With GGA-PBE, we obtain for ordered CdSe0.5Te0.5 [P3m1, #156] ((0001) in-plane biaxial strain of +2.4%) an out-of-plane strain ε⊥ for the (0001) orientation of -1.848 %.
With GGA-PBE, we obtain for Mg2PCl [R3m, #160] ((0001) in-plane biaxial strain of +1.2%) an out-of-plane strain ε⊥ for the (0001) orientation of -1.336 %.